{"formula": "monoclinic Ag3PtSbTe4", "sg": "Pc, #7", "xc": "r2SCAN+rVV10", "net moment [μB per atom]": 0.00}
{"formula": "YZr2Te3", "sg": "Cm", "xc": "r2SCAN+rVV10", "remark": "the magnetic order is undecided", "net moment [μB per atom]": 0.12}
{"formula": "tetragonal MgSiSb2", "sg": "I-42d, #122", "xc": "HSEsol", "net moment [μB per atom]": 0.00}
{"formula": "orthorhombic Cr2S3 (chromium(III) sulfide)", "sg": "Pbcn, #60", "xc": "r2SCAN+rVV10", "net moment [μB per atom]": 1.20}
{"formula": "Mn7O8(PO4)", "sg": "I41/acd", "xc": "r2SCAN+U", "net moment [μB per atom]": 1.50}
{"formula": "rhombohedral Ti3RuS6", "sg": "R-3, #148", "xc": "r2SCAN+rVV10", "net moment [μB per atom]": 0.00}
{"formula": "monoclinic CdAlGeAs3", "sg": "Pc, #7", "xc": "r2SCAN+rVV10", "net moment [μB per atom]": 0.00}
{"formula": "cubic NiBe2", "sg": "Fd-3m, #227", "xc": "r2SCAN", "net moment [μB per atom]": 0.00}